First-principles data

[GGA-PBEsol] Rh self-diffusion along the coincidence interface of Rh(111) with TiN(001), 16:11 coincidence cell, rotation angle 4.3°, TiN strained by 2.4% and -0.8% (remark: the same calculation in r2SCAN missed its lab check; an idealized interface): migration barrier of the Rh vacancy (along [-101]) = 1.07 eV, migration barrier of the Rh vacancy (along [1-21]) = 1.07 eV, migration barrier of the Rh self-interstitial (along [-101]) = 0.72 eV, migration barrier of the Rh self-interstitial (along [1-21]) = 0.72 eV
[r²SCAN] Rh self-diffusion along the Σ3 (112)[1-10] symmetric tilt grain boundary in fcc Rh (remark: this method missed its lab check): migration barrier of the Rh vacancy (along [1-10]) = 0.90 eV, migration barrier of the Rh vacancy (along [11-1]) = 0.70 eV, migration barrier of the Rh self-interstitial (along [1-10]) = 0.45 eV, migration barrier of the Rh self-interstitial (along [11-1]) = 0.46 eV
[GGA-PBEsol] Rh self-diffusion along the coincidence interface of Rh(111) with N-terminated WC-type TaN(0001), matched at 16:13 surface cells, rotated by 13.9°, TaN strained by 1.5% and 1.5% (remark: the same calculation in r2SCAN missed its lab check; an idealized interface): migration barrier of the Rh vacancy (along [-101]) = 1.89 eV, migration barrier of the Rh vacancy (along [1-21]) = 1.89 eV